Computed values

compound & space group & case & theory & remark & result \\
\hline
RhZr$_6$Sb$_2$ & P31m, trigonal & - & r2SCAN & - & a 7.874 Å; cell length c 3.649 Å \\
ordered Ga$_{1.5}$Al$_{0.5}$NP & P1, triclinic & - & rev-vdW-DF2 & - & calculated highest occupied to lowest unoccupied eigenvalue gap 0.000 eV \\
CrMoW$_3$N$_5$ & P3m1, trigonal & zirconium-on-tungsten substitution (site 2 of 3), 1 in 12 & MS-PBEl & - & average DOS within approximately ±0.4 eV of the Fermi level 0.632 states/eV per atom \\
VGe2 & I4/mmm & - & r2SCAN & - & average DOS within approximately ±0.2 eV of the Fermi level 0.410 states/eV per atom; average band velocity magnitude at E$_F$ 5.157 10⁵ m/s \\
InAgSr$_3$ & - & (001) film, about 11 Å thick ({110} on the underlying tetragonal axes), with Tl for the outermost In & PBEsol & - & work function 2.92 eV \\
Cu$_7$Ag$_3$ & P4/mmm, tetragonal & (101) facet, 5.6 Å film & HSE06 & doubtful & average DOS within approximately ±0.2 eV of the Fermi level 0.259 states/eV per atom \\
YRu2Zn2C & P4/mmm & Cl substituting for C, 1 in 4 & r²SCAN+SOC & - & average DOS within approximately ±0.4 eV of the Fermi level 0.413 states/eV per atom \\
MgRbCl$_3$ & Pm$\bar{3}$m, cubic & lead-on-magnesium substitution, 1 in 7 & MACE-MPA-0 (machine-learned potential) & - & substitution energy 2.36 eV \\
Al$_4$CuAg$_2$Ir & P3m1, trigonal & - & PBEsol & - & average DOS within approximately ±0.4 eV of the Fermi level 0.244 states/eV per atom \\
ZnAs$_2$ & P2$_1$/c, monoclinic & (001) facet, 11.7 Å film & SCAN+rVV10 & doubtful: it includes the strain energy of another functional's geometry & E$_{surf}$ 0.75 J m⁻² \\
InMgCa & P4/nmm, tetragonal & (100) facet, 13.3 Å film & r2SCAN & - & E$_{surf}$ 0.79 J m⁻² \\
In$_3$Se$_4$ & R$\bar{3}$m, rhombohedral & - & LDA & - & E$_{form}$ -0.52 eV atom⁻¹ \\
Co$_4$CaAs$_2$ & - & (100) film, about 14 Å thick (on the ordered crystal's own axes), with P for the outermost As & PBEsol+DMFT & - & maximum PM-phase persistent d-shell moment 0.859 μB; largest instantaneous d-shell magnetic moment 1.575 μB; QP mass enhancement 1.770 \\
CoTeMoO$_6$ & P2$_1$2$_1$2, orthorhombic & sheet, 2 layers & HISS & not the ground state & calculated E$_g$ 4.19 eV \\
SnGeO$_3$ & P2$_1$/c, monoclinic & sheet, 1 layer & r²SCAN+rVV10 & - & harmonic mean of the directional hole effective masses 0.979 m0 \\
AlCoMnB$_2$ & Amm2, orthorhombic & - & PBEsol & - & atomic volume 8.9 Å3/atom \\
CdAs$_2$ & I4$_1$22, tetragonal & vanadium-on-cadmium substitution, 1 in 16 & PBEsol & - & substitution energy 1.42 eV \\
NiRh$_4$Sr$_2$Sb$_3$ & P$\bar{4}$m2, tetragonal & neutral strontium antisite on the rhodium site (site 3 of 3), 30-atom cell & r2SCAN & - & average nearest-neighbor outward relaxation at the defect site 0.472 Å; max. displacement of host atoms 0.725 Å \\
RuMo$_2$TiN$_4$ & P$\bar{3}$m1, trigonal & oxygen-on-nitrogen substitution (next to 3 Mo and 3 Ti), 1 in 16 & HSE06 & doubtful: the cells may differ in a second way, such as a distortion that only some of them made, so their differences needn't come from the stated change & average DOS within approximately ±0.4 eV of the Fermi level 0.346 states/eV per atom \\
TiAgLiK$_2$S$_4$ & P1, triclinic & - & r²SCAN+rVV10 & doubtful: it includes the strain energy of another functional's geometry & E$_{form}$ -1.28 eV atom⁻¹ \\
scheelite-type MoBaO$_4$ & - & indium-on-molybdenum substitution, 1 in 4 & PBEsol & - & substitution energy 10.11 eV \\
ordered In$_{0.6}$Ga$_{0.4}$As$_{0.8}$Sb$_{0.2}$ & R3m, rhombohedral & (11$\bar{2}$0) facet, 8.5 Å film & LDA & - & ionisation energy 5.07 eV \\
AlGa$_6$YN$_8$ & P$\bar{4}$2m, tetragonal & neutral aluminum antisite on the gallium site (site 2 of 3), 32-atom cell, from the pure elements & LAK & doubtful: it includes the strain energy of another functional's geometry & E$_f$ -1.72 eV \\
Zn$_5$CdS$_6$ & R3, rhombohedral & bromine-on-sulfur substitution (site 4 of 4), 1 in 12 & r²SCAN+D3(BJ)-ATM & - & calculated largest eigenvalue gap in the neighborhood of the Fermi level 2.360 eV; calculated highest occupied to lowest unoccupied eigenvalue gap 0.000 eV \\
MoMgCa$_2$O$_6$ & Fm$\bar{3}$m, cubic & - & PBEsol & - & calculated E$_g$ 2.02 eV \\
InAg$_8$Au$_2$ & C2/m, monoclinic & (100) facet, 14.2 Å film & SevenNet-0 (machine-learned potential) & - & E$_{surf}$ 0.82 J m⁻² \\
Mg5LaAg4 & P4/mmm & - & r²SCAN+D3(BJ)+SOC & doubtful: it includes the strain energy of another functional's geometry & E$_{form}$ -0.18 eV atom⁻¹ \\
Zr$_2$ScMgC & P4/mmm, tetragonal & silicon-on-carbon substitution, 1 in 6 & BEEF-vdW & doubtful: it includes the strain energy of another functional's geometry & substitution energy 2.23 eV \\
Pd2NiAu & R-3m & - & r2SCAN & - & magnetic moment per atom 0.39 μB per atom \\
LuH$_2$Br & R$\bar{3}$m, rhombohedral & sheet, 2 layers & HSEsol & - & ionisation energy 5.15 eV \\
URh2Ge2 & P4/nmm & (100) surface, 6.2 Å film & HSE06 & not the ground state & average DOS within approximately ±0.2 eV of the Fermi level 0.345 states/eV per atom; spin polarisation of the electronic states near the Fermi level 5.33 %; highest spin moment of any atom 2.614 μB \\
SrRaBr$_4$ & R$\bar{3}$m, rhombohedral & sodium-on-strontium substitution, 1 in 4 & TASK & doubtful: the moment doesn't fit the electron count, so bands are partly filled on this k-mesh & calculated largest eigenvalue gap in the neighborhood of the Fermi level 6.951 eV; calculated highest occupied to lowest unoccupied eigenvalue gap 0.000 eV \\